- clean (111) facet of Cu, HfCl4 adsorbed on a full inhibitor layer of butanethiol (bound by BuSH → C4H9S* + ½ H2; 6.1 per nm²), less one molecule per cell,, surface cell area 1.48 nm²: r²SCAN+rVV10 shortest distance from the molecule's Hf to an inhibitor's H 3.04 Å, height of the precursor's Hf above the undisturbed layer's top heavy atom 1.5 Å, net Bader charge of the adsorbed molecule 0.01 e
- bare Ru(0001), tetrakis(dimethylamido)hafnium adsorbed on a full inhibitor layer of 3-hexyne (bound by hexyne → C6H9* + ½ H2; 3.2 per nm²), 1.57 nm² cell: r²SCAN+rVV10 shortest distance from the molecule's Hf to an inhibitor's H 3.08 Å, height of the precursor's Hf above the undisturbed layer's top heavy atom 2.9 Å, net Bader charge of the adsorbed molecule 0.03 e
- bare Mo(110), HfCl4 adsorbed on a full inhibitor layer of butanethiol (bound by BuSH → C4H9S* + ½ H2; 5.9 per nm²), 1.54 nm² cell: r²SCAN+rVV10 shortest distance from the molecule's Hf to an inhibitor's H 2.86 Å, height of the precursor's Hf above the undisturbed layer's top heavy atom 3.4 Å, net Bader charge of the adsorbed molecule -0.07 e
- clean (110) facet of W, methoxo(methyl)bis(methylcyclopentadienyl)hafnium adsorbed on a full inhibitor layer of butylphosphonic acid (bound by BuPO3H2 → PC4H10O3* + ½ H2; 5.4 per nm²), less one molecule per cell,, surface cell area 1.48 nm²: r²SCAN+rVV10 (remark: the reference layer relaxed to a lower form) shortest distance from the molecule's Hf to an inhibitor's H 3.36 Å, height of the precursor's Hf above the undisturbed layer's top heavy atom 3.0 Å, net Bader charge of the adsorbed molecule 0.01 e
- amorphous HfO2 with 6.7 OH per nm², tetrakis(tert-butoxo)hafnium adsorbed on a full inhibitor layer of bis(dimethylamino)dimethylsilane (bound by SiMe2(NMe2)2 + H* → SiC4H12N* + C2H7N; 1.7 per nm²), 1.19 nm² cell: r²SCAN+rVV10 (remark: crowded by its periodic images; one patch of a glass that a learned potential made) shortest distance from the molecule's Hf to an inhibitor's H 2.95 Å, height of the precursor's Hf above the undisturbed layer's top heavy atom 0.9 Å, net Bader charge of the adsorbed molecule 0.00 e
- NH2/NH-terminated amorphous Si3N4 (4.3 NH2/nm², 4.3 NH/nm²), tetrakis(dimethylamido)hafnium adsorbed on a full inhibitor layer of butanoic acid (bound by nPrCOOH + NH2* → C4H7O2* + NH3; 4.3 per nm²), less one molecule per cell,, surface cell area 1.16 nm²: r²SCAN+rVV10 (remark: one patch of a glass that a learned potential made; the slab has a lower form) shortest distance from the molecule's Hf to an inhibitor's H 3.27 Å, height of the precursor's Hf above the undisturbed layer's top heavy atom 2.1 Å, net Bader charge of the adsorbed molecule 0.03 e